Simulation summary

MACE-MPA-0 (machine-learned potential) predicts that Ti₄GaC₂O (space group P-6m2, #187) has a C44 of 67.28 GPa, a polycrystalline Poisson's ratio ν (Hill average) of 0.259, a vL (polycrystal) of 7.133 km/s, a S-wave velocity of the polycrystalline material of 4.070 km/s and a Debye temperature from elastic constants of 590.5 K.